DFT results

- Ti2V2Mo3 (C2/m): r2SCAN plasma frequency 3.64 eV, rms Fermi velocity 2.90 ×10⁵ m/s, resistivity times mean free path 11.9 ×10⁻¹⁶ Ω m², lowest plasma frequency 2.92 eV, highest plasma frequency 4.46 eV, resistivity times mean free path along best axis 8.03 ×10⁻¹⁶ Ω m²
- BaAg2As2 (P4/mmm): r2SCAN (remark: metallic, and in good metals electrons carry most of the heat) bulk over shear modulus 2.89, longitudinal sound speed 3.53 km/s, transverse sound speed 1.72 km/s, mean sound speed 1.93 km/s, Debye temperature 200 K, minimum lattice thermal conductivity 0.47 W/(m K)